Calculated properties

Within r²SCAN+rVV10 with HSE06 band edges, F on Te's site in SiAsTe3 (R-3) (in the growth that favours it most) (remark: further charges may be stable) is found to have a formation energy at the VBM for charge state +1 of 0.79 eV, a formation energy at the VBM for charge state 0 of 1.59 eV, a formation energy at the VBM for charge state -1 of 1.79 eV and a formation energy at the VBM for charge state -3 of 3.08 eV. Within r2SCAN, the (001) facet of Sc2Nb3Si4 (Pnma) (outermost layer Sc2Nb2, subsurface Si) is found to have a work function Φ of 3.37 eV.